{"formula": "tetragonal tristrontium silicate(100) surface", "sg": "No. 130", "xc": "DFT-r2SCAN", "specific surface energy [J m-2]": 1.03}
{"formula": "monoclinic Tb3RhGe3", "sg": "No. 12", "xc": "DFT-r2SCAN", "ρph(300 K) along the best-conducting direction (r2SCAN) [μΩ cm]": 80.23}
{"formula": "trigonal YAlTeO6", "sg": "No. 163", "xc": "DFT-r2SCAN", "cell volume per atom [Å³ per atom]": 11.9}
{"formula": "orthorhombic PrCrSe3", "sg": "No. 62", "xc": "Meep, on r2SCAN with the gap of HSE06", "wire grid polarizer contrast ratio at 365 nm [dB]": 23.6, "wire-grid transmittance T at λ = 365 nm [%]": 68}
{"formula": "monoclinic AgCrF4", "sg": "No. 14", "xc": "DFT-HSE06", "calculated smallest valence-to-conduction band separation at the same k-point [eV]": 4.02}
{"formula": "orthorhombic CaBi4O9(510) surface", "sg": "No. 36", "xc": "DFT-r2SCAN", "specific surface energy [J m-2]": 0.92}
{"formula": "rhombohedral Ca3Lu4O9", "sg": "No. 146", "xc": "DFT-r2SCAN", "magnetic moment [μB per atom]": 0.00}
{"formula": "tetragonal Ti5In2Sn", "sg": "No. 139", "xc": "DFT-r2SCAN", "compression modulus [GPa]": 106}